Formula  Symmetry  System  Method  Remark  E_form [eV]
gallium arsenide  Cmc2_1, #36  point defect V_As[0], As-rich chemical potentials, 32 atoms per supercell, biaxial ε∥ = +1% in (10-10)  r2SCAN  doubtful: it includes the strain energy of another functional's geometry  3.7